Computed values

MnSnNi6 (space group P4/mmm) was studied in rSCAN, where its electronic density of states near the Fermi level (within about 0.4 eV) equals 0.662 states/eV per atom, its spin polarization ratio near the Fermi energy equals -25.92 % and its largest local magnetic moment (spin contribution) equals 3.625 μ_B.